DFT results

- Au₃SbBi₂ (No. 63): GGA-PBEsol bulk modulus 94 GPa
- Ni2Cu3Al3 (P-62m): GGA-PBEsol bulk modulus 152 GPa
- BiSeCl (No. 11): HSE06+D3(BJ) bulk modulus 26 GPa
- Ir₃Cu (No. 123): HSE bulk modulus 298 GPa
- LaYAgAl (P4mm): GGA-PBEsol bulk modulus 62 GPa
- RuCo₂Ni (No. 123): SevenNet-l3i5 (machine-learned potential) bulk modulus 272 GPa
- In₆P₄SbAs (No. 6): PET-OMat-S (machine-learned potential) bulk modulus 51 GPa
- SrAu₃Sn₂ (No. 12): PET-MAD-S 1.6 (machine-learned potential) bulk modulus 55 GPa
- SnNi₂Se₂S (No. 12): GGA-PBEsol bulk modulus 70 GPa
- WRu₃Al₂ (No. 123): PET-OMat-S (machine-learned potential) bulk modulus 220 GPa
- BeZn3S4 (P-43m): GGA-PBEsol bulk modulus 83 GPa
- Fe₂Co₅Pt (No. 160): EAM (force field) bulk modulus 164 GPa
- Ti₅Co₇ (No. 164): GGA-PBEsol bulk modulus 205 GPa
- WMoCrC₃ (No. 38): SevenNet-l3i5 (machine-learned potential) bulk modulus 376 GPa
- CrAs₂ (No. 36): GGA-PBEsol bulk modulus 147 GPa
- Mg₂HgZnS₄ (No. 160): HISS bulk modulus 66 GPa
- K₃NbO₂S₂ (No. 42): GGA-PBEsol bulk modulus 16 GPa
- MnS₂O₆F₂ (No. 147): MACE-MPA-0+D3(BJ) (machine-learned potential) bulk modulus 15 GPa
- Np₄S₃O (No. 221): SevenNet-l3i5 (machine-learned potential) bulk modulus 95 GPa
- Hf8InGaC4Te2 (Imm2): MACE-MPA-0 (machine-learned potential) bulk modulus 155 GPa
- MgBePbGeP₄ (No. 82): r²SCAN bulk modulus 71 GPa
- VPt₁₂Pd₃ (No. 123): PET-OMat-S (machine-learned potential) bulk modulus 227 GPa
- ScBiS3 (P21/m): PET-OMat-S (machine-learned potential) bulk modulus 32 GPa
- Ga₈Te₅Se₂S (No. 6): PET-OMAD-S+D3(BJ) (machine-learned potential) bulk modulus 35 GPa